Task: estimate the r2SCAN meta-GGA result for amorphous Si40B36Al24 oxide (remark: a learned potential made the glass).
Answer: static dielectric constant 4.08